Computed values

compound & space group & system & functional & remark & result & observed \\
\hline
(11$\bar{2}$0)-oriented AlBN$_{2}$ surface & P3m1, trigonal & film thickness 10.0 Å & HSE06@PBE & - & theoretical smallest direct gap 3.853 eV & - \\
orthorhombic ordered Al0.5In0.25Ga0.25Se & I222, #23 & - & DFT (r2SCAN) & doubtful: the cell and its end members may not have kept one structure & energy of mixing from In3GaSe4 and Al3GaSe4 in the I-42m structure -82.23 meV/atom & - \\
VZrP & Pnma, orthorhombic & - & DFT (r2SCAN) & doubtful: it includes the strain energy of another functional's geometry & formation energy -1.22 eV/atom & - \\
Sn2AsPCl2 & Pm & sheet, 2 layers & r²SCAN+D3(BJ) & - & mean distance to the nearest neighbour 2.403 Å; height between the outermost atoms 10.07 Å; mean spacing of the layers 6.538 Å & - \\
BiSb$_{3}$S$_{3}$Te$_{3}$ & - & Sn$_{\mathrm{Sb}}$ (site 2 of 3) in a sheet, 1/6 substitution & DFT (PBEsol) & doubtful & work function 5.00 eV & - \\
(001)-oriented pyrite-type palladium diselenide surface & - & film thickness 6.2 Å & DFT (r2SCAN) & - & ionization energy 5.28 eV & - \\
MoWS$_{2}$Se$_{2}$ & P3m1, trigonal & N$_{\mathrm{S}}$ (next to 3 W), 1/8 substitution & PBE+D3(BJ) & - & substitution energy 1.67 eV & - \\
GeSnSi2O8 & P3 & - & HSE06@PBE & - & theoretical band gap 4.58 eV & - \\
ordered Ge$_{1.5}$Si$_{1.5}$N$_{4}$ & P$\bar{6}$, hexagonal & - & r²SCAN+rVV10 & - & theoretical widest gap near the Fermi level 3.782 eV; theoretical gap between filled and empty levels 3.782 eV & - \\
HgTe & - & (110) film, about 7 Å thick, with S for the outermost Te & HSE06@PBE & - & electron affinity 5.25 eV & - \\
aluminum (Al) & - & - & DFT (PBEsol) & - & density of states within about 0.4 eV of the Fermi level 0.409 states/eV per atom; shear modulus (Hill average) 29.47 GPa; Young's modulus (Hill average) 78.92 GPa; elastic constant C11 112.5 GPa; elastic constant C12 66.12 GPa; elastic constant C44 34.59 GPa & shear modulus = 26 GPa (bulk), Young's modulus = 70.6 GPa (99.5% purity), C11 = 108.2 GPa (single crystal, 293 K, isothermal), C12 = 61 GPa (fcc, single crystal), C44 = 28.2 GPa (fcc, single crystal) \\
ordered BeTe$_{0.25}$Se$_{0.75}$ & P$\bar{4}$3m, cubic & neutral Be$_{\mathrm{i}}$, 32 atoms per supercell & HSE06@PBE & - & theoretical widest gap near the Fermi level 1.343 eV; theoretical gap between filled and empty levels 1.343 eV & - \\